| formula | space group | method | result |
|---|---|---|---|
| Ca4NiMoO8 | Cmmm | PBE+U | a-axis length 5.442 angstrom; b lattice parameter 12.14 angstrom; lattice constant c 5.446 angstrom |
| Cr1 Mg1 O4 V1 | Imma, no. 74 | DFT-PBEsol | a-axis length 5.807 angstrom; b lattice parameter 5.964 angstrom; lattice constant c 8.290 angstrom; density 4.424 g/cm³; mean NN distance 1.960 angstrom |